Simulation summary

compound  case  functional  H-Cl distance (forming bond) [Å]  forming-bond H-Cl Mayer BO
the transition state of the gas-phase silylation WO2Cl2 + SiH4 → WO2(SiH3)Cl + HCl  singlet path  ωB97X-D3(BJ)  1.46  0.54